Within r²SCAN, hafnium tungsten aluminum carbide (Hf₂W₄Al₃C₃) [C2/c, No. 15] is found to have a formation energy of -0.38 eV per atom. calcium manganese sulfide (Ca₂MnS₃) [Pnma, No. 62] was studied in r²SCAN, where its elastic constant (C11) equals 83.1 GPa, its elastic constant (C12) equals 44.6 GPa, its elastic constant (C13) equals 42.5 GPa, its elastic constant (C22) equals 106 GPa, its elastic constant (C23) equals 28.6 GPa and its elastic constant (C33) equals 81.4 GPa. Within r2SCAN+rVV10, C₃H₁₀Cu₂N₁₄ [P1̄, No. 2] is found to have an electrons per atom (filled shells, Cu 3d) of 9.3, a band centre from the valence band top (filled shells, Cu 3d) of -2.42 eV, an electrons per atom (filled shells, C 2p) of 2.9, a band centre from the valence band top (filled shells, C 2p) of -5.68 eV, an electrons per atom (filled shells, N 2p) of 3.3 and a band centre from the valence band top (filled shells, N 2p) of -5.34 eV. barium tin phosphide (Ba₃Sn₂P₄) [P2₁/c, No. 14] was studied in r2SCAN+rVV10, where its band centre from the valence band top (filled shells, P 3p) equals -1.61 eV. Within r2SCAN+rVV10, BaSrSn₂Bi intermetallic [Imm2, No. 44] is found to have a mean Bader charge (Ba) of 1.26 e, a mean Bader charge (Sr) of 1.36 e, a mean Bader charge (Sn) of -0.74 e and a mean Bader charge (Bi) of -1.14 e. Within r2SCAN+rVV10, Ag₂ICl₄ [C2/m, No. 12] is found to have a nearest neighbours (I–Cl) of 2.49 Å and a nearest neighbours (Ag–Cl) of 2.51 Å. potassium uranium oxide (K₂U₇O₂₂) [Pbam, No. 55] was studied in r²SCAN, where its electrons per atom (filled shells, O 2p) equals 4.4 and its band centre from the valence band top (filled shells, O 2p) equals -2.59 eV. Within r2SCAN+rVV10, cesium terbium bismuth telluride (Cs₃TbBi₂Te₆) [C2/m, No. 12] is found to have a hole mass (at 2° from the normal to the ab plane) of 5.5 m_e and a hole mass (across that direction) of 0.77 m_e. Within r2SCAN+rVV10, rubidium holmium yttrium selenide (Rb₃Ho₂YSe₆) [C2/m, No. 12] is found to have an electron mass (along b) of 0.46 m_e, an electron mass (along a) of 0.46 m_e and an electron mass (normal to the ab plane) of 0.68 m_e. C₃₂H₂₈Cl₂CuN₄ [P1̄, No. 2] was studied in r2SCAN+rVV10, where its magnetisation equals 0.018 T. Within r2SCAN+rVV10, Cs2PaNpSe6 [Fm-3m] is found to have an electrons per atom (filled shells, Cs 5p) of 6.0, a band centre from the Fermi level (filled shells, Cs 5p) of -7.61 eV, an electrons per atom (filled shells, Pa 6d) of 2.9, an electrons per atom (filled shells, Pa 5f) of 1.8, a band centre from the Fermi level (filled shells, Pa 5f) of -1.26 eV and an electrons per atom (filled shells, Np 6d) of 2.5. Ta₃WMo₂ intermetallic [P4/mmm, No. 123] was studied in r²SCAN, where its elastic constant (C11) equals 390 GPa, its elastic constant (C12) equals 173 GPa, its elastic constant (C13) equals 175 GPa, its elastic constant (C33) equals 387 GPa, its elastic constant (C44) equals 60.2 GPa and its elastic constant (C66) equals 62.2 GPa. Mg₃Ag intermetallic [P6₃/mmc, No. 194] was studied in r²SCAN, where its states at the Fermi level per eV per atom of its element (Ag 4d) equals 0.022. Au₃InBi intermetallic [P2₁/m, No. 11] was studied in r²SCAN, where its formation energy equals -0.06 eV per atom. Within r²SCAN, Y₂Mn₂B₂C [C2/m, No. 12] is found to have a plasma frequency of 2.82 eV, a rms Fermi velocity of 3.07 ×10⁵ m/s, a resistivity times mean free path of 21.2 ×10⁻¹⁶ Ω m², a lowest plasma frequency of 2.10 eV, a highest plasma frequency of 3.19 eV and a resistivity times mean free path along best axis of 16.4 ×10⁻¹⁶ Ω m². magnesium cobalt vanadium oxide (Mg₆CoVO₈) [P4/mmm, No. 123] was studied in r2SCAN+U, where its mean Bader charge (Mg) equals 1.75 e, its mean Bader charge (Co) equals 1.31 e, its mean Bader charge (V) equals 1.46 e and its mean Bader charge (O) equals -1.66 e. Within HSE, NbSe₂ICl [P1̄, No. 2] is found to have a calculated least direct gap of 1.95 eV, a calculated band gap with spin-orbit coupling of 1.75 eV and a calculated least direct gap with spin-orbit coupling of 1.94 eV. NbIBr₃ [Immm, No. 71] was studied in r2SCAN+rVV10, where its electrons per atom (filled shells, Nb 4d) equals 3.9, its electrons per atom (filled shells, I 5p) equals 5.2, its band centre from the valence band top (filled shells, I 5p) equals -1.71 eV, its electrons per atom (filled shells, Br 4p) equals 5.2 and its band centre from the valence band top (filled shells, Br 4p) equals -2.71 eV. Ba2MgGa4Al3 [P-4m2] was studied in r²SCAN (remark: metallic, and in good metals electrons carry most of the heat), where its bulk over shear modulus equals 1.42, its longitudinal sound speed equals 4.62 km/s, its transverse sound speed equals 2.79 km/s, its mean sound speed equals 3.08 km/s, its Debye temperature equals 321 K and its minimum lattice thermal conductivity equals 0.69 W/(m K). Within r²SCAN, YCuSi [P63/mmc] is found to have a colour CIELAB (L*) of 74, a colour CIELAB (a*) of 9, a colour CIELAB (b*) of 22 and a colour CIELAB (C*) of 24. Within r2SCAN+rVV10, SbSe₂ [R3̄m, No. 166] is found to have a states at the Fermi level of 0.63 per eV per atom. FePd₆Pt₂ intermetallic [P4₂/mnm, No. 136] was studied in r²SCAN, where its volume equals 14.8 Å³ per atom. Bi₂SbAs [R3̄m, No. 166] was studied in HSE, where its calculated band gap equals 0.00 eV. Within r²SCAN, tantalum carbide (Ta₆C₅) [C2/m, No. 12] is found to have a permittivity at 633 nm (ε1) of -2.1 and a permittivity at 633 nm (ε2) of 29. lanthanum copper titanium oxide (La₂CuTiO₆) [P2₁/c, No. 14] was studied in HSE, where its calculated least direct gap equals 3.34 eV. Within r²SCAN, lanthanum manganese cobalt germanide (LaMnCoGe₂) [I4̄m2, No. 119] is found to have a formation energy of -0.58 eV per atom. Mg₃In₁₁ intermetallic [Immm, No. 71] was studied in r²SCAN, where its states at the Fermi level equals 0.39 per eV per atom. Within r²SCAN, triiron silicide (Fe₃Si) [I4/mmm, No. 139] is found to have a resistivity times mean free path along worst axis of 21.4 ×10⁻¹⁶ Ω m² and a spin polarisation of current of 53 %. Within r²SCAN, barium palladium oxide (BaPd₆O₁₂) [C2/m, No. 12] is found to have a states at the Fermi level of 0.34 per eV per atom. Within r²SCAN, the 119Sn Mössbauer spectrum of MgSn₃ intermetallic [I4/mmm, No. 139] is found to have a mean isomer shift against CaSnO3 or SnO2 of 2.77 mm/s. Within r²SCAN, LiPu₄Tl₅ intermetallic [P4/mmm, No. 123] is found to have an electrons per atom (filled shells, Pu 6d) of 2.2, a band centre from the Fermi level (filled shells, Pu 6d) of -2.33 eV, an electrons per atom (filled shells, Pu 5f) of 5.5, a band centre from the Fermi level (filled shells, Pu 5f) of -0.87 eV, an electrons per atom (filled shells, Tl 6s) of 1.2 and a band centre from the Fermi level (filled shells, Tl 6s) of -6.53 eV. cesium cerium iodide (CsCeI₄) [C2/c, No. 15] was studied in r2SCAN+U, where its calculated least direct gap equals 1.38 eV and its calculated band gap with spin-orbit coupling equals 1.30 eV.